With HISS, we obtain for the (10-10) face of Hf6VAs2 (P-62m, hexagonal) (slab thickness = 19.1 Å) (remark: doubtful: it includes the strain energy of another functional's geometry) a surface energy γ of 1.4 J m⁻².
With HSE06+BSE, we obtain for a sheet of TiPtSe4 (C2/m) (1 layer) a ground-state direct-exciton binding energy of 0.511 eV and an E_opt (first bright exciton) of 0.892 eV.